When rhombohedral Br1 Cl3 In1 Tl3 in R3m is calculated with r²SCAN+rVV10, the mean atomic volume is 28.1 A^3/atom. We ran DFT (r2SCAN) on orthorhombic MnAs<sub>2</sub> (manganese arsenide) in Pnnm and found that its mean atomic volume is 18.5 A^3/atom. We ran r²SCAN+rVV10 on monoclinic I1 O1 Sb1 in C2/m and found that its mean atomic volume is 24.7 A^3/atom. When hexagonal intermetallic Zr<sub>3</sub>Rh<sub>2</sub> in P6<sub>3</sub>mc is calculated with DFT (r2SCAN), the mean atomic volume is 19.3 A^3/atom. When rhombohedral BaPtF<sub>6</sub> (barium platinum fluoride) in R-3 is calculated with DFT (r2SCAN), the mean atomic volume is 14.2 A^3/atom. We ran r²SCAN+rVV10 on orthorhombic LuGaC (lutetium gallium carbide) in Cmcm and found that its mean atomic volume is 14.8 A^3/atom. When Li4CdN2 in R3m is calculated with r²SCAN+rVV10, the mean atomic volume is 9.6 A^3/atom. When triclinic In<sub>9</sub>Ta<sub>4</sub>F<sub>24</sub> (indium tantalum fluoride) in P-1 is calculated with r²SCAN+rVV10, the mean atomic volume is 17.3 A^3/atom.